When an interstitial Ni atom in hydrogenated amorphous carbon (a-C:H) containing 36 at.% H (charge +1 e, most stable site in each amorphous cell, cell-averaged) is calculated with DFT (r2SCAN) (remark: this method missed its lab check; the glass is a bond-switching model), the distance from Ni to its nearest atom is 1.94 Å.
We ran TASK on a Ga vacancy near the interface of pseudomorphic Al0.5Ga0.5N on GaN(0001) (1.0 Å into the GaN from interface 1, the Ga face, (0001), of GaN against Al0.5Ga0.5N, at a site bonded to 4 N) (remark: one site in one model; the defect moves or rebonds away from this site; includes a wider rearrangement of the stack; a broken-symmetry spin state; the same calculation in HSE06 missed its lab check) and found that its effective correlation energy U (charge +2) is -0.85 eV.
We ran r2SCAN molecular dynamics on one impact of a neutral 25 eV He atom on adsorbate-free W(100) (normal incidence, impact line 1.45 Å from one top W atom and 1.70 Å from another top W atom, slab at 0 K) (remark: one trajectory, not a mean) and found that its greatest depth of the He (below the host's highest atom, negative above it) is 3.55 Å, its closest approach of the projectile to any W atom is 1.09 Å and its greatest recoil energy of any of the slab's W atoms is 1.86 eV.
When an O atom (bonded to 3 Ga; to 3 Ga and 1 Zn without the defect; 2.32 Å from the defect) at an O vacancy holding one H (charge +1; as H on metal; the missing O was bonded to 1 Ga and 3 Zn; nearest metals Zn at 1.6 Å, Ga at 2.3 Å, Zn at 2.5 Å, Ga at 3.0 Å and Zn at 3.2 Å) in non-crystalline In–Ga–Zn oxide with [In]:[Ga]:[Zn] = 1:3:6 is calculated with LAK on r2SCAN geometries (remark: such values missed their lab check; a learned potential made the glass), the quadrupole coupling C_Q of ¹⁷O is 5.53 MHz.
When the reaction Ga-O + H2O → Ga-OH + H-O of one molecule with one Ga-O bond in vitreous InGaZnO4 (typical 1.87 Å reacting bond, attacked Ga 5-fold coordinated by O, leaving O bound to 1 Ga, 2 Zn and 1 In at 103°, 106° and 131° to the bond) is calculated with r2SCAN on r2SCAN+rVV10 geometries (remark: the same calculation in r2SCAN+rVV10 missed its lab check on reaction energies; a learned potential made the glass; other bonds change too; the search is unsure in glasses with a metal; the attacked bond doesn't fully break), the reaction energy (from the free gas and the empty glass, negative if favourable) is 0.34 eV.
When Al on C's site next to S on C's site in C [Fd-3m] (charge 0, spin 1/2, about Cs symmetry, nucleus: S with 3 C at 1.71 to 1.72 Å and 1 Al at 2.01 Å, part of the defect and with the most spin) is calculated with DD-PBE0 on HSE06 geometries, the quadrupole coupling eQVzz/h of ³³S is 33.7 MHz and the net spin on the atom (in its Voronoi cell) is 0.315 electrons.
When an O atom (bonded to 2 In and 2 Zn; 3.08 Å from the defect) at an O vacancy (charge +2; the missing O was bonded to 1 In, 1 Ga and 1 Zn; nearest metals Ga at 1.9 Å, Zn at 2.1 Å, In at 3.0 Å, In at 3.1 Å and In at 3.4 Å) in amorphous In-Ga-Zn oxide (In:Ga:Zn = 1:2:1) is calculated with DFT (r2SCAN) (remark: not checked against measurements; a learned potential made the glass; the structure isn't a minimum in HSE06; includes a lasting rearrangement of the glass; without the cell's charged background, about 0.2 eV higher per unit of positive charge; with the core hole its sign may differ), the initial-state O 1s binding-energy shift (relative to its element's mean in the defect-free film) is 0.11 eV and the initial-state O 1s binding-energy shift (relative to the same atom without the defect) is 0.38 eV.
We ran DFT (r2SCAN) on nitrogen-doped polar orthorhombic HfO2 (space group Pca2_1), N on 3.12% of anion sites, compensating V_O on 1.56% of O sites (monodomain (001) film under -2% biaxial epitaxial strain, Hf32O61N2 cell, long axis along 1, polarization (relative to fluorite) along 3) (remark: not checked against measurements) and found that its piezoelectric constant e33 is -0.39 C/m², its piezoelectric constant e31 is -0.83 C/m², its piezoelectric constant e32 is -1.29 C/m², its piezoelectric constant e15 is -0.01 C/m² and its piezoelectric constant e24 is 0.74 C/m².
We ran transition-state theory on PBEsol with r2SCAN+rVV10's prefactor on Co_1 on Cu(110) (remark: the same calculation in r2SCAN+rVV10 missed its lab check on barriers; the adatom is metastable, as it's lower once it enters or rearranges the surface; the prefactor is assumed, and may be tenfold off) and found that its rate per path of hopping in the easiest direction (25 °C) is 3.6e+06 s⁻¹, its rate per path of hopping in the easiest direction (100 °C) is 5.9e+07 s⁻¹, its rate per path of hopping in the easiest direction (250 °C) is 1.4e+09 s⁻¹ and its rate per path of hopping in the easiest direction (400 °C) is 8.6e+09 s⁻¹.
When a complex of a S-on-O substitution and a Ba-on-Hf substitution in monoclinic hafnium oxide [P2_1/c] (charge +1, spin 1/2, on the O site with 3 Hf at a mean 2.08 Å, about C1 symmetry, nucleus: Hf with 7 O at 2.09 to 2.27 Å and 1 S at 2.54 Å, 2.54 Å from the atom with the most spin) is calculated with PBEsol on HSE06 geometries (remark: this charge is never the stable one), the net spin on the atom (in its Voronoi cell) is 0.001 electrons.
We ran RPBE//r2SCAN+rVV10 on the reaction O(g) → O(surface) on O/InP(110) with 16.3 O atoms nm⁻² adsorbed on the originally clean surface (A = 1.47 nm² per surface cell) (remark: r2SCAN+rVV10 missed its lab check on metals; a rebuilt layer, which a real surface needn't reach) and found that its mean reaction energy (from zero up to this coverage) is -5.45 eV.
We ran PBE0-D3(BJ)/SMD//B3LYP-D4 on aqueous-phase HO2⁻ oxidation of the Si-H bond, with SiH(NH2)2-H as a cluster model of hydrogen-rich nitride or polysilazane (stepwise oxidative pathway, 1 M etchant, 3 added explicit waters) (remark: this method missed its lab check) and found that its Gibbs energy of the reactant complex relative to the separated reactants (25 °C) is 11.1 kJ/mol, its Gibbs energy of the first transition state relative to the separated reactants (Si-O forms and H transfer, 25 °C) is 35.8 kJ/mol, its Gibbs energy of the first intermediate relative to the separated reactants (adduct, 25 °C) is 16.8 kJ/mol, its Gibbs energy of the second transition state relative to the separated reactants (H transfer, 25 °C) is 21.6 kJ/mol, its Gibbs energy of the second intermediate relative to the separated reactants (adduct, 25 °C) is -6.6 kJ/mol and its Gibbs energy of the third transition state relative to the separated reactants (Si-O forms and 2 H transfers, 25 °C) is 56.3 kJ/mol.